Computed values

crystal & space group & system & method & remark & linear strain dependence of the formation energy under in-plane biaxial tension on (001), defect charge -1, Fermi level pinned at the valence band edge [meV/%] & strain derivative of the defect formation energy under uniaxial tension along [100], charge state -1, Fermi level at the VBM [meV/%] \\
\hline
monoclinic HfO2 & P21/c & Ta on Hf's site next to Y on Hf's site, in its lowest form at each charge & r2SCAN & the supercell may bias an open shell's anisotropy; not checked against measurements & -115 & -76 \\